transition-state theory on rev-vdW-DF2//r2SCAN+rVV10 predicts that the reaction Mo(cht)(CO)3 → Mo(cht)(CO)2* + CO (Mo(cht)(CO)3 = tricarbonyl(cycloheptatriene)molybdenum) at a full inhibitor layer of trimethoxy(propyl)silane (bound by Si(nPr)(OMe)3 + H* → SiC5H13O2* + CH4O; 2.8 per nm²), less one molecule per cell, on OH-terminated amorphous SiO2 (4.1 OH nm⁻²) (at a gas pressure of 10 Pa, in a 1.45 nm² simulation cell) (remark: not checked against measurements; from a constrained structure, not a true saddle; one patch of a glass that a learned potential made; the slab has a lower form; with estimated vibrations) has an activation energy of the reaction from the adsorbed state, from the local Arrhenius slope at 250 °C of 1.55 eV, a log10 of the first-order rate constant for reaction of the adsorbed species, in s⁻¹, at 250 °C of -2.1, a log10 of the reverse rate constant in s⁻¹ at 250 °C of 10.3 and a log10 of the reaction probability at 250 °C of -12.8.